First-principles data

## Rb₃NbSeTe₃ (R3m), +1.2% (0001) biaxial strain
PET-MAD-S 1.6 (machine-learned potential) results
energy relative to the unstrained cell: 0.730 meV/atom
mean in-plane stress, positive in tension: 0.231 GPa

## β-WSi₂, +0.5% axial strain in the [11̄00] direction
r2SCAN meta-GGA results
energy relative to the unstrained cell: 0.420 meV/atom
uniaxial stress, positive in tension: 2.005 GPa

## Ga₂BP₃ (P3m1), -1.2% axial strain in the [0001] direction
PET-OMat-S (machine-learned potential) results
energy relative to the unstrained cell: 1.644 meV/atom
uniaxial stress, positive in tension: -2.467 GPa

## Sc₃BiSeTe₅ (Cm), biaxially strained by +2% in the (100) plane, cell otherwise fixed
vdW-DF2 results
energy relative to the unstrained cell: 6.058 meV/atom
mean in-plane stress, positive in tension: 1.436 GPa

## Mo₂SSeTe₂ (R3m), -1.2% (0001) biaxial strain
DFT-LDA results
energy relative to the unstrained cell: 4.040 meV/atom
mean in-plane stress, positive in tension: -2.601 GPa

## CdSiF₆ (R3̄), +1% (101̄0) biaxial strain
r2SCAN meta-GGA results
energy relative to the unstrained cell: 0.523 meV/atom
mean in-plane stress, positive in tension: 0.677 GPa

## LaCuSnS₃ (P2₁/m), -1% (001) biaxial strain
CHGNet 0.3.0 (machine-learned potential) results
energy relative to the unstrained cell: 0.601 meV/atom
mean in-plane stress, positive in tension: -0.388 GPa

## MgLuAlO4 (Imma), +2% uniaxial strain along [010]
GGA-PBEsol results
energy relative to the unstrained cell: 2.703 meV/atom
uniaxial stress, positive in tension: 3.732 GPa

## hexagonal ZnS, biaxially strained by +2% in the (101̄0) plane, cell otherwise fixed
PBEsol+D3 results
energy relative to the unstrained cell: 8.933 meV/atom
mean in-plane stress, positive in tension: 3.636 GPa

## Ti3InN (Pm-3m), -1% biaxial strain in the (001) plane
PET-OMat-S (machine-learned potential) results
energy relative to the unstrained cell: 1.476 meV/atom
mean in-plane stress, positive in tension: -1.570 GPa

## BeCu₂SnTe₄ (I4̄), -0.8% axial strain in the [100] direction
GGA-PBEsol results
energy relative to the unstrained cell: 0.242 meV/atom
uniaxial stress, positive in tension: -0.364 GPa

## Zn₄S₃Te (R3m), -1.5% axial strain in the [0001] direction
vdW-DF3-opt2 results
energy relative to the unstrained cell: 1.636 meV/atom
uniaxial stress, positive in tension: -1.602 GPa

## monoclinic Cu₂GeS₃, +1.6% axial strain in the [001] direction
GGA-PBEsol results
energy relative to the unstrained cell: 1.334 meV/atom
uniaxial stress, positive in tension: 1.500 GPa

## NaAg₄Cl₅ (I4/mmm), +1.5% axial strain in the [001] direction
r²SCAN+D4 results
energy relative to the unstrained cell: 0.709 meV/atom
uniaxial stress, positive in tension: 0.703 GPa

## SiGe (P6₃mc), +0.5% (101̄0) biaxial strain
PET-MAD-S 1.6 (machine-learned potential) results
energy relative to the unstrained cell: 0.655 meV/atom
mean in-plane stress, positive in tension: 0.900 GPa

## B2AsN (P-4m2), +1.5% biaxial strain in the (001) plane
GFN1-xTB (tight binding) results
energy relative to the unstrained cell: 5.626 meV/atom
mean in-plane stress, positive in tension: 6.153 GPa

## MgSnBr6 (R-3), -3% biaxial strain in the (0001) plane
r2SCAN meta-GGA results
energy relative to the unstrained cell: 7.730 meV/atom
mean in-plane stress, positive in tension: -1.573 GPa

## InSe (C2/m), ε = -4.5% along [001], all other strain components zero
vdW-DF2 results
energy relative to the unstrained cell: 4.424 meV/atom
uniaxial stress, positive in tension: -0.967 GPa

## white tin (Sn), -1.2% axial strain in the [100] direction
HSE12s results
remark: doubtful
energy relative to the unstrained cell: 0.854 meV/atom

## γ-Si₃N₄, shear strain of +3.6% between the [001] and [110] directions
GGA-PBEsol results
energy relative to the unstrained cell: 11.12 meV/atom
shear stress: 11.93 GPa

## GeSi₂ (I4₁/amd), ε = +2% along [100], all other strain components zero
PET-OMat-S (machine-learned potential) results
energy relative to the unstrained cell: 4.014 meV/atom
uniaxial stress, positive in tension: 2.995 GPa

## CsKBrI (R3m), +1% axial strain in the [0001] direction
GGA-PBEsol results
energy relative to the unstrained cell: 0.138 meV/atom
uniaxial stress, positive in tension: 0.100 GPa

## Zn₂SSe (R3m), +1% (0001) biaxial strain
r2SCAN meta-GGA results
energy relative to the unstrained cell: 1.761 meV/atom
mean in-plane stress, positive in tension: 1.447 GPa

## Ga2PAs (P3m1), +1% biaxial strain in the (0001) plane
SevenNet-0 (machine-learned potential) results
energy relative to the unstrained cell: 1.663 meV/atom
mean in-plane stress, positive in tension: 1.187 GPa